With DFT (r2SCAN), we obtain for AgTeF6 (space group Fm-3m) (remark: doubtful) a mean nearest-neighbour (NN) separation for fluorine of 1.988 Å.